Simulation summary

Calculations on TaSiP(100) [P4/nmm] (6.8 Å thick) with HSE06 (remark: doubtful: it includes the strain energy of another functional's geometry) yield a surface energy γ of 2.25 J m⁻².

With r²SCAN, we obtain for Pd₃Bi₂MnO₈ [P1̄] a cell parameter a of 5.640 Å, a unit-cell parameter b of 5.920 Å and a unit-cell parameter c of 6.493 Å.

Calculations on low-cristobalite aluminium orthophosphate(110) (10.2 Å thick) with PBEsol yield a CBM depth below vacuum of 3.02 eV.

With HSE06, we obtain for neutral Arᵢ in Ba₅InGa₂ [I4/mcm] (supercell size: 32 atoms) a N(E) within ~0.4 eV of EF of 0.782 states/eV per atom.

With SG4, we obtain for AgCuNiSn(100) [Ama2] (8.7 Å thick) a computed electronic band gap of 0.00 eV.

With TASK, we obtain for Co_B in boron nitride [F4̄3m] (12.5% Co-doped) a M_tot per cell of 1.998 Bohr magnetons and a maximum local spin moment of 1.645 Bohr magnetons.

With HISS, we obtain for neutral V_Co in Ti₄CoBi₂ [C2/c] (supercell size: 28 atoms) a N(E) within ~0.4 eV of EF of 0.555 states/eV per atom.

Calculations on Sc₄AsTe₂Se₂ [C2/m] with HSE06 yield a computed electronic band gap of 0.00 eV.

Calculations on VSnS₄ [Imma] with HSE06 yield a N(E) within ~0.4 eV of EF of 0.116 states/eV per atom, a spin polarization ratio near the Fermi energy of 65.51 % and a maximum local spin moment of 1.110 Bohr magnetons.

Calculations on BiAlTe₃ [P2₁/m] with PBEsol yield a min. internuclear distance of 2.548 Å.

With r2SCAN+D3(BJ)-ATM, we obtain for Ti_Hf (12-fold site) in a sheet of HfSTe (1 out of 12) a WF of 5.04 eV.

Calculations on Ni5Cu6 [C2/m] with r²SCAN yield a N(E) within ~0.4 eV of EF of 1.117 states/eV per atom.

Calculations on HfNb₂Ga₂(100) [P4/mbm] (17.5 Å thick) with r²SCAN yield an average nearest-neighbor distance of 2.624 Å, a film thickness measured between the outermost atomic centers of 16.14 Å and a min. internuclear distance of 2.479 Å.

Calculations on Co₅Pd(110) [P4/mmm] (5.4 Å thick) with MEAM (force field) yield a surface energy γ of 2.25 J m⁻².

With SevenNet-l3i5 (machine-learned potential), we obtain for V6CrMo3Al2 [I4mm] a formation energy from the elements of -0.15 eV/atom.

With LDA, we obtain for magnesium germanium nitride(001) [P2₁/c] (8.3 Å thick) (remark: doubtful: it includes the strain energy of another functional's geometry) a surface energy γ of 2.19 J m⁻².

With DSH, we obtain for molybdenum-site vanadium in YMoN₃ [C2/c] (1 out of 8) (remark: doubtful) a computed largest gap near EF of 1.700 eV.

With HSE06, we obtain for Ga₅As₃Se₃ [Pmm2] a computed largest gap near EF of 1.384 eV and a computed E_LUMO − E_HOMO of 1.384 eV. When Ga2.5As1.5Se1.5 (alloy, sphalerite, F-43m) is measured, the band gap is 1.6 eV (conductivity and Hall vs temperature).

Calculations on NaLiZnTe₂(112̄0) [P3m1] (8.8 Å thick) with LDA (remark: doubtful: it includes the strain energy of another functional's geometry) yield a surface energy γ of 0.35 J m⁻².

Calculations on a (100) film of Ni2AuGa (about 9 Å thick (on the ordered crystal's own axes), with Pd for the outermost Ni) with PBEsol yield an average nearest-neighbor distance of 2.495 Å, a thickness d from the bottommost to the topmost atom of 8.557 Å and a shortest interatomic distance between a substituted site and the remainder of the film of 2.465 Å.

Calculations on a thin (100)-oriented layer of Fe₂Co₃Ni₂ (approximately 8 Å thick, indexed in the ordered unit cell, with Cu on the outermost Fe sites) with N12 yield a magnetic moment per atom of 1.20 μ_B/atom.

Calculations on a neutral Zr vacancy in Zr2NbSi2 [P4/mbm] (30-atom cell, from the pure elements) with r²SCAN yield a formation enthalpy of 4.90 eV.

Calculations on a neutral Np vacancy in NpN [Fm-3m] (32-atom cell, N-rich) with PBEsol yield a formation enthalpy of 1.33 eV.

With PBEsol, we obtain for FeRh₂Pt [I4̄m2] a volume per atom of 13.6 Å3/atom.